First-principles data

At the r²SCAN level, the (10-10) face of MgZr6Bi2 (P-62m, #189) (13.5 Å thick film) shows a density of states within about 0.2 eV of the Fermi level of 0.931 states/eV per atom.
At the HSE level, the (001) face of Ta2WMo6 (C2/m, #12) (9.8 Å thick film) (remark: doubtful: it includes the strain energy of another functional's geometry) shows a surface energy of 3.49 J/m².
At the vdW-DF3-opt2 level, ScZn2 (P-62m, #189) shows a density of states within about 0.4 eV of the Fermi level of 0.558 states/eV per atom.
According to r²SCAN, Be replacing In in Ti2InN MAX phase (1 out of 8) has a substitution energy of 0.93 eV.
At the MVS level, Al3In2GaP4As2 (Cm, #8) shows a hole mass (harmonic mean over directions) of 0.334 m_e.
At the HSE level, the (11-20) face of ZnMoN2 (P63mc, #186) (4.3 Å thick film) shows an electron affinity of 4.43 eV.
At the HLE16 level, the (100) face of Ag2SiSe3 (Cmc21, #36) (12.0 Å thick film) shows a calculated band gap of 1.83 eV.
According to GGA-PBEsol, BaMgO2 (P4/nmm, #129) (remark: without LO-TO splitting) has a highest zone-center phonon of 546 cm⁻¹.
At the optPBE-vdW level, FeZnSnO4 (Imma) shows a density of states within about 0.4 eV of the Fermi level of 0.346 states/eV per atom, a spin polarisation near the Fermi level of -93.85 % and a largest spin moment on one atom of 3.596 μB.
At the r2SCAN+SOC level, Rh substituting for Zr in rock-salt ZrC (Fm-3m) (1 in 16) shows a substitution energy of 4.66 eV.
At the HSE level, PdGa4Al (I4/mcm, #140) (remark: doubtful) shows a density of states within about 0.4 eV of the Fermi level of 0.212 states/eV per atom.
At the LDA level, Br replacing Se in MgCdZn2Se4 (I-42m, #121) (1 out of 16) (remark: doubtful: it includes the strain energy of another functional's geometry) shows a substitution energy of 0.83 eV.